Calculated properties

| formula | system | theory | remark | quadrupole coupling eQVzz/h of ³⁵Cl [MHz] |
|---|---|---|---|---|
| 4H-SiC | complex of a Mg dopant on a Si site and a Cl dopant on a C site (Mg_Si–Cl_C), 4H polytype, charge 0, spin 1/2, on the hexagonal site of C and the quasi-cubic site of Si, about C1 symmetry, nucleus: Cl with 3 Si at 2.21 to 2.47 Å and 1 Mg at 2.32 Å, part of the defect, 2.47 Å from the atom with the most spin | DD-PBE0 on HSE06 geometries | the sign means little, as η is near 1 | 18.4 |